{"formula": "W3CoB3", "sg": "Cmcm", "case": "neutral native boron interstitial, 42-atom cell, from the pure elements", "xc": "PET-OMat-S (machine-learned potential)", "formation enthalpy [eV]": 3.53}
{"formula": "Mg6In2Ga", "sg": "P-62m", "case": "neutral interstitial carbon, 27-atom cell, from the pure elements", "xc": "PET-OMAD-S (machine-learned potential)", "formation enthalpy [eV]": 1.86}
{"formula": "TiIrCoAl", "sg": "P4mm", "case": "(110) facet, 6.4 Å film", "xc": "DFT (PBEsol)", "γ_surf [J/m²]": 2.00}
{"formula": "ordered In0.4Ga0.2Al0.4As", "sg": "Imm2", "case": "(010) facet, 4.1 Å film", "xc": "r2SCAN meta-GGA", "calculated E_g [eV]": 1.79}
{"formula": "TiNb2Si2", "sg": "P4/mbm", "case": "(101) facet, 9.2 Å film", "xc": "r²SCAN+SOC", "remark": "doubtful: it includes the strain energy of another functional's geometry", "γ_surf [J/m²]": 2.76}
{"formula": "TiVAl2", "sg": "P4/mmm", "case": "(110) facet, 9.6 Å film", "xc": "TM", "density of electronic states g(E) within roughly 0.2 eV on either side of the Fermi level [states/eV per atom]": 0.770}
{"formula": "bcc V", "xc": "DFT (PBEsol)", "density of electronic states g(E) within roughly 0.4 eV on either side of the Fermi level [states/eV per atom]": 1.629}
{"formula": "SrRuFeGe2", "sg": "I-4m2", "case": "(100) facet, 4.1 Å film", "xc": "DFT (PBEsol)", "density of electronic states g(E) within roughly 0.2 eV on either side of the Fermi level [states/eV per atom]": 0.823, "DOS spin polarization near E_F [%]": -28.60, "highest spin moment of any atom [μ_B]": 2.326}
{"formula": "CsTlTe", "sg": "P3m1", "case": "mercury atom occupying a thallium lattice site, 1 in 9", "xc": "evGW0@r²SCAN", "remark": "doubtful", "calculated widest band gap in the vicinity of the Fermi level [eV]": 1.122}
{"formula": "Ga2Si2O7", "sg": "P21/c", "case": "(010) facet, 9.4 Å film", "xc": "HSEsol", "electron affinity (EA) [eV]": 4.51}
{"formula": "CdIn4As4Se", "sg": "R3m", "case": "germanium atom occupying an arsenic lattice site (site 1 of 4), 1 in 16", "xc": "WC", "remark": "doubtful: it includes the strain energy of another functional's geometry", "substitutional energy [eV]": 1.26}
{"formula": "CoTeS2", "sg": "R-3m", "case": "phosphorus atom occupying a sulfur lattice site, 7.14% P", "xc": "r2SCAN meta-GGA", "remark": "doubtful: the cells may differ in a second way, such as a distortion that only some of them made, so their differences needn't come from the stated change", "density of electronic states g(E) within roughly 0.4 eV on either side of the Fermi level [states/eV per atom]": 0.299}
{"formula": "GaBAsSb", "sg": "Pmm2", "case": "neutral antisite gallium on the antimony sublattice, 32-atom cell", "xc": "r2SCAN meta-GGA", "density of electronic states g(E) within roughly 0.4 eV on either side of the Fermi level [states/eV per atom]": 0.080}
{"formula": "BaLa5Sb6", "sg": "C2/m", "case": "(010) surface, 13.9 Å film", "xc": "HSEsol", "remark": "doubtful: it includes the strain energy of another functional's geometry", "γ_surf [J/m²]": 1.00}
{"formula": "Ti5Mo3C2N2", "sg": "C2", "xc": "r2SCAN meta-GGA", "a [Å]": 5.887, "lattice parameter b [Å]": 8.673, "lattice parameter c [Å]": 5.949}
{"formula": "Sn2Se3", "sg": "R-3m", "xc": "LDA (VWN)", "density of electronic states g(E) within roughly 0.2 eV on either side of the Fermi level [states/eV per atom]": 0.420}